First-principles data

baddeleyite-type HfO2, F-Sc pair (F_O–Sc_Hf), charge -1, spin 1/2, on the O site with 3 Hf at a mean 2.08 Å, about C1 symmetry, nucleus: F with 1 Sc at 2.19 Å and 2 Hf at 2.19 to 2.23 Å, part of the defect, 2.19 Å from the atom with the most spin
functional: HSE06
net spin within the atom's Voronoi cell: 0.010 electrons
site-projected net spin of p character (PAW sphere): 0.001 electrons

4H-SiC, P-F pair (P_Si–F_i), 4H polytype, charge +1, spin 1/2, on the quasi-cubic site of Si, about C1 symmetry, nucleus: P with 4 C at 1.77 to 1.84 Å, part of the defect, 1.77 Å from the atom with the most spin
functional: PBEsol on HSE06 geometries
remark: this charge is never the stable one
net spin within the atom's Voronoi cell: 0.015 electrons